DFT results

single Re adatom on uncoated MgO(100), adsorbed without reacting with the surface; r2SCAN+rVV10 (remark: this method missed its lab check); binding energy against the free atom (positive if bound): 1.14 eV
a single Ru adatom on monolayer MoTe2, unreacted with the surface; r2SCAN+rVV10 (remark: this method missed its lab check; an atom lies within the surface); binding energy against the free atom (positive if bound): 4.13 eV